Formula; Symmetry; Theory; Formation energy [eV per atom]
La2Rh2Sb; Immm, #71; r2SCAN+SOC; -1.0